DFT results

[rVV10] UPb (space group Pm-3m): density of states within about 0.2 eV of the Fermi level = 2.155 states/eV per atom, mean Fermi velocity = 1.681 10⁵ m/s, spin polarisation near the Fermi level = 67.67 %, largest spin moment on one atom = 2.794 μB
[r2SCAN] WTiIr2O8 (space group Cmm2), +1% biaxial strain in the (100) plane: computed smallest direct gap = 0.887 eV